Computed values

According to PBE, cubic ReMgSr2O6 in Fm-3m (strained +4.5% in shear between [001] and [110]) has a density of electronic states g(E) within roughly 0.2 eV on either side of the Fermi level of 0.365 states/eV per atom, a spin polarization near E_F of 75.44 %, a maximum spin magnetic moment on a single atom of 0.422 Bohr magnetons, an energy relative to the unstrained structure of 6.244 meV per atom and a shear stress τ of 3.520 GPa.
According to MACE-MPA-0 (machine-learned potential), InScN2 in P3m1 has a mean atomic volume of 12 Å³ per atom.
At the MACE-MPA-0 (machine-learned potential) level, Rb4FeSbCl12 in P4/mmm (-3% biaxial strain in the (001) plane) shows an energy relative to the unstrained structure of 3.108 meV per atom and a mean in-plane stress σ_∥ (positive = tensile) of -0.453 GPa.
According to PBEsol, tetragonal AgNaB2Te4 in I422 has a length of lattice vector a of 7.691 angstrom, a cell length c of 6.027 angstrom, a mass density of 6.175 g/cm3 and a nearest-neighbor distance averaged over all atoms of 2.461 angstrom.
At the PBE level, alpha-Sn in Fd-3m shows an electronic density of states at the Fermi level N(E_F) of 0.080 states/eV per atom.
At the MACE-MPA-0 (machine-learned potential) level, HfZr2SnO8 in P-4m2 (remark: without LO-TO splitting) shows a highest-frequency Γ mode without LO–TO splitting of 640 cm⁻¹.
According to r²SCAN+D3(BJ), rhombohedral HgSiO3 in R32 has a harmonic average of the effective mass of holes over crystal directions of 1.152 mₑ.
According to r2SCAN, WMo2N3 in P63/mmc has a mass density of 11.51 g/cm3, a nearest-neighbor distance averaged over all atoms of 2.171 angstrom, a length of lattice vector a of 2.850 angstrom and a cell length c of 17.14 angstrom.
At the PBEsol level, tetragonal BST 50/50 (BaSrTi2O6) in P4/mmm (strained +6.75% in shear between [110] and [001]) shows an average electron effective mass of 0.55 mₑ.
According to LDA, tetragonal Ga3Ni12Hf in P4/mmm has a mean atomic volume of 11 Å³ per atom.
At the PBE level, LaYPt4Ge4 in P4mm (on the lattice of LaYPt4Si4) shows an electronic density of states at the Fermi level N(E_F) of 0.547 states/eV per atom.
According to optB86b-vdW, rock-salt VC in Fm-3m has a density of electronic states g(E) within roughly 0.2 eV on either side of the Fermi level of 0.566 states/eV per atom and an average Fermi velocity of 4.643 10⁵ m/s.
According to r2SCAN, hexagonal AgY6Ca in P-6m2 has a mean atomic volume of 31 Å³ per atom.
According to PET-MAD-S 1.6 (machine-learned potential), orthorhombic ordered TaAs0.5P0.5 in Imm2 ((001) biaxial strain, ε = -0.75%) has a mean atomic volume of 16 Å³ per atom.
At the PET-OMat-S (machine-learned potential) level, orthorhombic Hf3SiO8 in Immm (-2.25% biaxial strain in (100), no Poisson relaxation) shows an energy relative to the unstrained structure of 17.64 meV per atom and a mean in-plane stress σ_∥ (positive = tensile) of -11.57 GPa.
At the PBEsol level, orthorhombic BiInNi2 in Pmn21 (uniaxially strained by +1.2% along [010]) shows a density of electronic states g(E) within roughly 0.2 eV on either side of the Fermi level of 0.606 states/eV per atom, an energy relative to the unstrained structure of 0.383 meV per atom and a uniaxial stress (tension positive) of 0.700 GPa.
At the PBEsol level, alpha′-InAg3 in Pm-3m shows a bulk modulus B_0 of 104 GPa.
At the r²SCAN+D3(BJ) level, monoclinic In6TeSe2S3 in Cm (uniaxially strained by -3.6% along [100]) shows a harmonic average of the effective mass of holes over crystal directions of 0.270 mₑ.
At the vdW-DF-cx level, trigonal HfVSSe3 in P3m1 (AFM, alternating (10-10) planes) shows a density of electronic states g(E) within roughly 0.4 eV on either side of the Fermi level of 0.508 states/eV per atom and a maximum spin magnetic moment on a single atom of 0.999 Bohr magnetons.
At the PBE level, trigonal AlGaPSb in P3m1 shows a lowest Γ-point phonon frequency excluding acoustic modes (imaginary reported as negative) of 37.99 cm⁻¹.
According to HSE06@PBE, tetragonal NbTaLi2O6 in I4mm (+1.5% biaxial strain in (001), no Poisson relaxation) has a calculated smallest valence-to-conduction band gap at the same k-point of 3.848 eV.
At the PET-OMAD-S (machine-learned potential) level, orthorhombic In3Sc2YN6 in Imm2 shows a bulk modulus B_0 of 177 GPa.
According to BLYP, cubic perovskite KMnF3 in Pm-3m (+1% biaxial strain in the (001) plane) has a maximum spin magnetic moment on a single atom of 4.468 Bohr magnetons. In the lab, unstrained KMnF3 (perovskite, Pm-3m) shows an ordered moment of 5.1 μB (for Mn, neutron diffraction).
At the PBEsol level, orthorhombic NbTa2Si6 in C222 (uniaxially strained by +1.2% along [010]) shows a density of electronic states g(E) within roughly 0.2 eV on either side of the Fermi level of 0.345 states/eV per atom, an energy relative to the unstrained structure of 2.166 meV per atom and a uniaxial stress (tension positive) of 4.079 GPa.